Calculated properties

[PBEsol against the same mixture relaxed again] SnTi6N3 (space group Cmcm), compare: mixture: PBEsol decomposition energy ΔE_decomp (compound minus competing-phase mixture) = 35 meV/atom